Crystal	Symmetry	System	Method	Remark	Isotropic ¹³⁹La hyperfine coupling a [MHz]	Axial ¹³⁹La hyperfine coupling b (A∥ = a + 2b) [MHz]
hexagonal La2O3	P-3m1, no. 164	(Ge_La + F_O) complex, charge +1, spin 1/2, on the O site with 6 La at a mean 2.73 Å, about Cs symmetry, nucleus: La with 7 O at 2.34 to 2.69 Å, 3.47 Å from the atom with the most spin, mean of 2 alike	HSE06	this charge is never the stable one; the isotropic part lacks core polarization	15.8	0.72